4H-silicon carbide (P63mc, hexagonal), Ti incorporated on the Si sublattice next to Be incorporated on the Si sublattice, on the hexagonal site of Si and the quasi-cubic site of Si, net spin 2 μB at charge 0 and 1 μB at charge -1; HISS (remark: the spin is unsure; such values missed their lab check); emission linewidth at 0 K for electron capture by the 0 charge state 0.48 eV
TiSi2 (Cmcm), free-standing 2.25 nm thick (010) film, 16 atomic layers, both faces Si-terminated and cut 1.99 Å above the next Ti layer, 300 K, current along [100]; RPBE on rescaled r²SCAN geometries (remark: not checked against measurements); width-normalised ballistic conductance for a chemical potential shift of -0.2 eV 13.6 G₀/nm; width-normalised ballistic conductance for a chemical potential shift of -0.1 eV 12.4 G₀/nm; width-normalised ballistic conductance for a chemical potential shift of +0.1 eV 12.2 G₀/nm; width-normalised ballistic conductance for a chemical potential shift of +0.2 eV 11.4 G₀/nm